First-principles data

SiS2 (silicon(IV) sulfide) (Pna21), (110) facet, 13.9 Å slab by DFT-PBEsol -> surface energy γ 0.58 J m⁻²
(110)-oriented Sc3TiIr4 surface (P4/mmm), 6.6 Å slab by BLYP (remark: doubtful: it includes the strain energy of another functional's geometry) -> surface energy γ 1.47 J m⁻²
(001)-oriented NiCu surface (I41/amd), 8.7 Å slab by PET-OMat-S (machine-learned potential) -> surface energy γ 2.08 J m⁻²
(001)-oriented Ti3MoC3 surface (Cmcm), 10.7 Å slab by DFT-PBEsol -> surface energy γ 1.96 J m⁻²
(11-20)-oriented PtNi2Cu3 surface (P3m1), 5.2 Å slab by MACE-MPA-0 (machine-learned potential) -> surface energy γ 1.78 J m⁻²
(010)-oriented ordered Mg0.4Cd0.6S0.8Se0.2 surface (Imm2), 8.2 Å slab by DFT-HSE06 -> surface energy γ 0.45 J m⁻²
Ti5In6 (Immm), (001) surface, 13.2 Å film by r2SCAN+D3(BJ) -> surface energy γ 1.69 J m⁻²
PdAuAg4 (C2/m), (010) surface, 4.1 Å film by DFT-HSE06 (remark: doubtful: it includes the strain energy of another functional's geometry) -> surface energy γ 0.99 J m⁻²
(110)-oriented VWPd4 surface (P4/mmm), 5.8 Å slab by DFT-r2SCAN -> surface energy γ 2.19 J m⁻²
(100)-oriented Co4Ni5 surface (I4/mmm), 14.7 Å slab by DFT-PBEsol -> surface energy γ 2.82 J m⁻²
(111)-oriented Cu3Au-type Pt3In surface, 9.2 Å slab by DFT-PBEsol -> surface energy γ 1.54 J m⁻²
(001)-oriented WNiSi surface (Pnma), 6.9 Å slab by HISS (remark: doubtful: it includes the strain energy of another functional's geometry) -> surface energy γ 3.07 J m⁻²
RbLiGeF6 (P312), (11-20) surface, 7.8 Å film by HISS+SOC (remark: doubtful: it includes the strain energy of another functional's geometry) -> surface energy γ 0.62 J m⁻²
(11-20)-oriented hexagonal close-packed nickel surface, 4.9 Å slab by MACE-MPA-0 (machine-learned potential) -> surface energy γ 2.61 J m⁻² [lab value: Ni (Fm-3m): mean surface energy 2.385 J/m² (high temperature, printed temperature unit doubtful)]
(110)-oriented Tl2ReCl2Br4 surface (C2/m), 5.7 Å slab by DFT-PBEsol (remark: not the ground state) -> surface energy γ 0.04 J m⁻²
(001)-oriented BaNiGe surface (Cmce), 11.6 Å slab by DFT-r2SCAN -> surface energy γ 1.09 J m⁻²
(11-20)-oriented NbV2C2 surface (R-3m), 6.0 Å slab by SevenNet-0 (machine-learned potential) -> surface energy γ 2.88 J m⁻²
(110)-oriented Sc5Pd4Au surface (P4/mmm), 9.2 Å slab by DFT-HSE06 (remark: doubtful: it includes the strain energy of another functional's geometry) -> surface energy γ 1.20 J m⁻²
(010)-oriented double perovskite Ca2AlTaO6 surface, 10.8 Å slab by DFT-r2SCAN -> surface energy γ 1.63 J m⁻²
YAgSnTe3 (P21/m), (100) surface, 8.5 Å film by vdW-DF2 (remark: doubtful: it includes the strain energy of another functional's geometry) -> surface energy γ 0.31 J m⁻²
Fr2HgF2Cl2 (I4/mmm), (100) surface, 9.9 Å film by DFT-PBEsol -> surface energy γ 0.18 J m⁻²
(010)-oriented NiIn2 surface (Fddd), 11.7 Å slab by DFT-HSE06 (remark: doubtful: it includes the strain energy of another functional's geometry) -> surface energy γ 0.78 J m⁻²
KMnF4 (potassium tetrafluoromanganate(III)) (P21/c), (010) facet, 7.7 Å slab by BEEF-vdW (remark: doubtful: it includes the strain energy of another functional's geometry) -> surface energy γ 0.35 J m⁻²
Ni2CuAl4 (R3m), (11-20) surface, 4.1 Å film by DFT (LDA) (remark: doubtful: it includes the strain energy of another functional's geometry) -> surface energy γ 1.71 J m⁻²